DFT results

Within r²SCAN, Sn5Na [P-42_1m] is found to have a PDOS(E_F) of tin 5s orbitals per eV per atom of Sn of 0.035 and a PDOS(E_F) of tin 5p orbitals per eV per atom of Sn of 0.15.
Within r²SCAN, Fr3(B12H12)I [R-3m] is found to have an energy above the hull (EAH) of 0.0 meV atom⁻¹, a ρ of 3.73 g cm⁻³ and an energy of formation including the spin-orbit interaction of -0.508 eV atom⁻¹.